DFT results

Ru(acac)2(CO)2 adsorbed on Ru(10-15) precovered with 1.2 acac per nm², 1.69 nm² cell, acac: acetylacetonate by RPBE//rev-vdW-DF2 (remark: the same calculation in rev-vdW-DF2 missed its lab check on clean surfaces) → adsorption energy (negative if bound) 1.72 eV
Rh(CH2CHCH2)(CO)2 on O/Rh(211) at an O precoverage of 7.5 atoms/nm², 1.07 nm² cell by rev-vdW-DF2 (remark: this method missed its lab check on clean surfaces; the layer rearranges into a higher form than its reference, and a lower one may exist) → adsorption energy (negative if bound) -2.45 eV
Hf(NMe2)4 adsorbed on Ge(100)-(2×1), with one SH and one H on each dimer, and every SH on the same side of the row, coverage 0.78 per nm², intact by HSE06-D3//r2SCAN+rVV10 (remark: not checked against measurements; at best metastable, as a reacted form is lower in r2SCAN+rVV10) → adsorption energy (negative if bound) -0.88 eV
SiMe3Cl adsorbed on fluorinated α-Al2O3(0001), with 5.1 terminal F and 5.1 bridging F per nm², coverage 0.73 per nm², intact by rev-vdW-DF2//r2SCAN+rVV10 (remark: not checked against measurements) → adsorption energy (negative if bound) -0.71 eV
CH3/IrSi(011) (b < a < c setting, Si-terminated) with 5.1 F/nm² preadsorbed, 1.57 nm² cell by r2SCAN+rVV10//rev-vdW-DF2 (remark: the same calculation in rev-vdW-DF2 missed its lab check on clean surfaces) → adsorption energy (negative if bound) -2.01 eV, change in adsorption energy from the clean surface (positive if weaker) 0.70 eV
MoCl5 on Al/Mo(321) at an Al precoverage of 5.4 atoms/nm², 1.11 nm² cell by rev-vdW-DF2 (remark: this method missed its lab check on clean surfaces; it may split as it lands) → adsorption energy (negative if bound) -4.94 eV
NO on the Al-terminated (10-11) surface of Ni2Al3 by rev-vdW-DF2 (remark: this method missed its lab check) → adsorption energy (negative if bound) -4.17 eV, formation energy (against NH3(g), H2O(g) and H2(g)) 0.04 eV
Al(CH3)3 adsorbed on an aluminum-terminated Al3Ta(110) slab precovered with 7.2 bromine atoms per nm², 1.4 nm² cell by rev-vdW-DF2 (remark: this method missed its lab check on clean surfaces; the surface itself rearranges; the layer rearranges into a lower form than its reference; the layer has a lower arrangement that the search missed; may include a further rebuilding of the surface) → adsorption energy (negative if bound) -0.57 eV